[OFR2] beta-W, uniaxial strain ε = -2% along [111] (remark: doubtful: the average over energy may be far from the value at the Fermi level itself, and can even change the other way): density of electronic states g(E) within roughly 0.2 eV on either side of the Fermi level = 0.355 states/eV per atom